Computed values

IrMoRuW (space group Pmmm), Fe at the Ru position, 1/8 substitution; r²SCAN; average DOS within approximately ±0.4 eV of the Fermi level: 0.709 states/eV per atom; spin polarization ratio near the Fermi energy: -4.76 %; total magnetic moment per cell: 2.075 Bohr magnetons; highest spin magnetic moment among all atomic sites: 2.498 Bohr magnetons
AlC2SiTi4 (space group P-6m2), Ta at the Ti position (site 1 of 2), 1/16 substitution; MS-B86bl; average DOS within approximately ±0.4 eV of the Fermi level: 0.376 states/eV per atom
Ti2Nb2C3 (space group P-1), neutral Ti-on-Nb antisite, 28-atom cell; HSE06; average DOS within approximately ±0.4 eV of the Fermi level: 0.305 states/eV per atom
Al2CuNi (space group Fm-3m), Fe at the Al position, 1/16 substitution; SOGGA; average DOS within approximately ±0.4 eV of the Fermi level: 0.318 states/eV per atom; spin polarization ratio near the Fermi energy: -12.20 %; total magnetic moment per cell: 3 Bohr magnetons; highest spin magnetic moment among all atomic sites: 2.561 Bohr magnetons
RuCoNi2Al4 (space group P4/mmm); r²SCAN; average DOS within approximately ±0.4 eV of the Fermi level: 0.270 states/eV per atom; spin polarization ratio near the Fermi energy: 16.47 %; highest spin magnetic moment among all atomic sites: 1.014 Bohr magnetons
La3Rh2Ag2Ge4 (space group Immm), Pt substituting for Ag, 1 in 6; rVV10; average DOS within approximately ±0.4 eV of the Fermi level: 0.648 states/eV per atom
AuMgPdPt (space group Pmmm); HSE06; average DOS within approximately ±0.4 eV of the Fermi level: 0.376 states/eV per atom
CN2Nb3 (space group Cmc2_1); optB88-vdW; average DOS within approximately ±0.4 eV of the Fermi level: 0.350 states/eV per atom
L21 InNi2U, Hf at the U position, 1/8 substitution; rVV10; average DOS within approximately ±0.4 eV of the Fermi level: 1.485 states/eV per atom
As2Ni4Y (space group P4_2/mnm), neutral Ni-on-As antisite, 28-atom simulation cell; r2SCAN+rVV10; average DOS within approximately ±0.4 eV of the Fermi level: 0.820 states/eV per atom
Al2Pt3Zr (space group P6_3/mmc), Ni at the Al position, 1/12 substitution; optPBE-vdW; average DOS within approximately ±0.4 eV of the Fermi level: 0.445 states/eV per atom
Nb2O8RuW (space group Cmmm); vdW-DF3-opt2; average DOS within approximately ±0.4 eV of the Fermi level: 0.317 states/eV per atom
Se10Sn4Ta (space group P-3m1); r2SCAN+SOC; average DOS within approximately ±0.4 eV of the Fermi level: 0.196 states/eV per atom
Nb3B2 (space group P4/mbm), Zn substituting for Nb (12-fold site), 1 in 18; PBEsol; average DOS within approximately ±0.4 eV of the Fermi level: 0.336 states/eV per atom
C4Nb7Ta (space group P-1), dopants far apart; PBEsol; average DOS within approximately ±0.4 eV of the Fermi level: 0.465 states/eV per atom
anti-CdI2-type dititanium oxide, Nb at the Ti position, 1/18 substitution; LDA; average DOS within approximately ±0.4 eV of the Fermi level: 0.437 states/eV per atom
Al2AsGa2N3 (space group P1), Si at the As position (next to 1 Al and 3 Ga), 1/4 substitution; r²SCAN; average DOS within approximately ±0.4 eV of the Fermi level: 0.043 states/eV per atom
Fe3VZr2 (space group R-3m); LDA; average DOS within approximately ±0.4 eV of the Fermi level: 1.236 states/eV per atom; spin polarization ratio near the Fermi energy: -12.71 %; highest spin magnetic moment among all atomic sites: 1.216 Bohr magnetons
L12 titanium trialuminide (space group Pm-3m), W at the Ti position, doped with 12.5% tungsten; PBEsol; average DOS within approximately ±0.4 eV of the Fermi level: 0.596 states/eV per atom
Cu3Mg4Rh (space group P4/mmm), neutral Cu vacancy (site 1 of 3), 32-atom simulation cell; PBEsol; average DOS within approximately ±0.4 eV of the Fermi level: 0.396 states/eV per atom
La2P2PdPt (space group P-6m2), neutral La vacancy, 24-atom simulation cell; r²SCAN; average DOS within approximately ±0.4 eV of the Fermi level: 0.315 states/eV per atom
CCoLa (space group P4_2/mmc); LDA+U (remark: doubtful: the k-mesh, or the interpolation on it, may be too coarse); average DOS within approximately ±0.4 eV of the Fermi level: 0.730 states/eV per atom
P7Ru12Sc2 (space group P-6); HSE06; average DOS within approximately ±0.4 eV of the Fermi level: 0.325 states/eV per atom
BCo2GeHf (space group I4mm); PBEsol (remark: doubtful: it relaxed to a cell whose proportions differ from the given one's by over 8%); average DOS within approximately ±0.4 eV of the Fermi level: 0.532 states/eV per atom
Ag2Au2Mg3 (space group C2/m), Ca at the Mg position (next to 2 Ag, 6 Au and 6 Mg), 1/12 substitution; HISS; average DOS within approximately ±0.4 eV of the Fermi level: 0.233 states/eV per atom
L12-ordered CoNi3; LDA; average DOS within approximately ±0.4 eV of the Fermi level: 1.471 states/eV per atom; spin polarization ratio near the Fermi energy: -67.70 %; highest spin magnetic moment among all atomic sites: 1.622 Bohr magnetons [observed: CoNi3 (Fm-3m): ordered moment 1.9 μB (for Co, neutron diffraction)]
Ag4HfMg5 (space group P4/mmm), neutral Ag vacancy (12-fold site), 40-atom simulation cell; BEEF-vdW; average DOS within approximately ±0.4 eV of the Fermi level: 0.472 states/eV per atom
CaZn2Sn2 (space group Fmmm); SG4; average DOS within approximately ±0.4 eV of the Fermi level: 0.233 states/eV per atom
NbS3Se5W3 (space group Pm), neutral S vacancy (site 2 of 3), 24-atom simulation cell; r2SCAN+SOC; average DOS within approximately ±0.4 eV of the Fermi level: 0.303 states/eV per atom
LaMg2Pt (space group Cmcm), In at the Mg position, 1/12 substitution; r²SCAN; average DOS within approximately ±0.4 eV of the Fermi level: 0.512 states/eV per atom
CoNiSi (space group Pnma), Mo at the Co position, doped with 25% molybdenum; r²SCAN; average DOS within approximately ±0.4 eV of the Fermi level: 0.516 states/eV per atom; spin polarization ratio near the Fermi energy: -40.82 %; total magnetic moment per cell: 4.45 Bohr magnetons; highest spin magnetic moment among all atomic sites: 1.481 Bohr magnetons
CuPdSn4 (space group Fmmm); HISS; average DOS within approximately ±0.4 eV of the Fermi level: 0.329 states/eV per atom